First-principles data

According to PET-OMat-S (machine-learned potential), the (110) zinc selenide surface (6.0 Å film) has a surface energy of 0.3 J/m². Measurements on the (110) surface of ZnSe (F-43m) find a surface energy of 0.6 J/m² ((110) face, fracture energy, fracture experiments).
At the LDA level, the (110) surface of L10 MnGa (space group P4/mmm) (15.1 Å film) (remark: doubtful: it includes the strain energy of another functional's geometry) shows a surface energy of 1.8 J/m².
According to PBE, the (110) surface of PdNiZn2 (space group Pmmm) (6.5 Å film) has a surface energy of 1.3 J/m².
At the PBEsol level, the (110) orthorhombic TiTaGe₂Si₂ surface (space group F222, orthorhombic) (8.5 Å film) shows a surface energy of 2.3 J/m².
According to PBE, the (100) orthorhombic CsCNS surface (space group Pnma, orthorhombic) (12.3 Å film) has a surface energy of 0.1 J/m².
According to LDA, the (001) beta-gallium(III) oxide surface (5.6 Å film) has a surface energy of 1.1 J/m².
At the r2SCAN+SOC level, the (110) surface of Heusler TiRu2Al (space group Fm-3m) (12.8 Å film) (remark: doubtful: it includes the strain energy of another functional's geometry) shows a surface energy of 2.5 J/m².
According to PET-MAD-S 1.6 (machine-learned potential), the (112̄0) trigonal InSc₂N₃ surface (space group P3m1, trigonal) (3.4 Å film) has a surface energy of 1.5 J/m².
At the PBE level, the (100) tetragonal LaCu₂Ge₂ surface (space group I4/mmm, tetragonal) (6.4 Å film) shows a surface energy of 1.3 J/m².
At the PET-MAD-S 1.6 (machine-learned potential) level, the (001) rutile magnesium fluoride surface (7.6 Å film) shows a surface energy of 1.2 J/m².
According to LDA, the (112̄0) rhombohedral ordered In₀.₅Al₀.₅N surface (space group R3̄m, rhombohedral) (7.7 Å film) (remark: doubtful: it includes the strain energy of another functional's geometry) has a surface energy of 2.2 J/m².
At the PBE+D3(BJ) level, the (110) cubic magnesium stannide surface (14.3 Å film) (remark: doubtful: it includes the strain energy of another functional's geometry) shows a surface energy of 0.8 J/m².